Simulation summary

Task: estimate the harmonic transition-state theory on optB88-vdW//rev-vdW-DF2 result for the reaction CH2C(C)CHC* → CH2CCHC* + C* on Ru(0001) precovered with 9.8 O per nm² (1.02 nm² cell) (remark: the same calculation in rev-vdW-DF2 missed its lab check on clean surfaces' barriers; the layer rearranges into a higher form than its reference, and a lower one may exist; the barrier may be too high, as the path starts above the reactants' lowest state).
Answer: log10 of the forward rate coefficient in s⁻¹ at 200 °C -7.9, log10 of the forward rate coefficient in s⁻¹ at 300 °C -4.2, log10 of the forward rate coefficient in s⁻¹ at 400 °C -1.6 and log10 of the site-normalized backward rate constant in s⁻¹ at unit coverages, 300 °C 4.8

Task: estimate the harmonic transition-state theory on RPBE//rev-vdW-DF2 result for the reaction MoH2(EtCp)2* → MoH(EtCp)2* + H* on Mo(110) (remark: it probably has a faster way to split).
Answer: log10 of the forward rate coefficient in s⁻¹ at 200 °C 11.4, log10 of the forward rate coefficient in s⁻¹ at 300 °C 11.8, log10 of the forward rate coefficient in s⁻¹ at 400 °C 12.0, log10 of the site-normalized backward rate constant in s⁻¹ at unit coverages, 300 °C 11.8 and reactive sticking coefficient at 300 °C (log10) 0.0